Computed values

* HZO in Pc, Hᵢ-La_Zr pair, polar orthorhombic phase, Hf and Zr in alternate (001) planes, charge -1, spin 1/2, about C1 symmetry, nucleus: Zr with 7 O at 2.08 to 2.21 Å, 3.29 Å from the atom with the most spin: HSE06 (remark: hardly checked against measurements for such a metal; this charge is never the stable one; much of the isotropic part may be the PAW potential's error; the isotropic part is numerically unsure by about 3 MHz; the orbital term is left out, and may be large; the isotropic part lacks core polarization) principal ⁹¹Zr hyperfine value (smallest in size) 14.0 MHz, principal ⁹¹Zr hyperfine value (middle in size) 23.2 MHz, principal ⁹¹Zr hyperfine value (largest in size) 27.7 MHz